We ran PBEsol on a neutral arsenic-site vacancy (V_As) in In4PAsSb2 (space group No. 121) (32-atom host supercell) and found that its calculated gap between filled and empty levels is 0.000 eV.
We ran PBEsol+D3 on neutral copper at an interstitial site (Cu_i) in GaAl3PAs3 (space group No. 156) (32-atom host supercell) and found that its calculated widest gap near the Fermi level is 0.420 eV and its calculated gap between filled and empty levels is 0.000 eV.
We ran mBEEF on a neutral aluminum-site vacancy (V_Al) in Sr2Au2Al (space group No. 12) (30-atom host supercell) and found that its density of states within about 0.4 eV of the Fermi level is 0.599 states/eV per atom.
When a neutral aluminum-site vacancy (V_Al) in Fe5GaAl2 (space group No. 139) (32-atom supercell, elemental reference states) is calculated with HSE06 (remark: doubtful: it includes the strain energy of another functional's geometry), the formation energy is -0.21 eV.
When a neutral sodium-site vacancy (V_Na) (site 1 of 4) in Na4CoO4 (space group No. 2) (36-atom host supercell) is calculated with r2SCAN+rVV10 (remark: not the ground state), the net spin moment of the cell is 19 μB and the largest spin moment on one atom is 3.063 μB.
We ran HSE06 on the (100) surface of ramsdellite TiO2 (space group Pnma) (14.1 Å film) and found that its electron affinity is 4.81 eV. Experimentally, TiO2 (rutile, P42/mnm) has an electron affinity of 4 eV (single crystal, derived from Au barrier height, assuming effective mass 9 m0, Au Schottky barrier).
We ran PBEsol on Br substituting for Se (site 2 of 3) in WMo3Se3Te5 (space group P3m1) (1 in 9) (remark: doubtful) and found that its net spin moment of the cell is 0.356 μB and its largest spin moment on one atom is 0.086 μB.
We ran PBEsol on Sr2IrAuIn4 (space group No. 38) and found that its formation energy is -0.49 eV/atom.
We ran r2SCAN on lead at the silicon position (Pb_Si) (9-fold site) in BaRh6Si4 (space group No. 187) (sublattice concentration 1/12) and found that its lattice constant a is 7.176 Å, its lattice constant c is 3.840 Å, its mean distance from the doped site to its 9 nearest neighbours is 2.655 Å and its change in volume per atom is 3.125 %.
When a (11-20)-oriented HfTiAsP surface (space group No. 164) (5.4-Å-thick slab) is calculated with rev-vdW-DF2, the work function is 4.34 eV.
We ran r2SCAN+D3(BJ) on Sc2S3 (scandium sesquisulfide) (space group No. 15) and found that its formation energy is -2.28 eV/atom. When Sc2S3 (Fddd) is measured, the formation enthalpy is -1171.5 kJ/mol, or -2.4284 eV/atom (298 K).
When a (11-20)-oriented Nb4InC2P surface (space group No. 187) (4.8-Å-thick slab) is calculated with SevenNet-0 (machine-learned potential), the surface energy is 1.88 J/m2.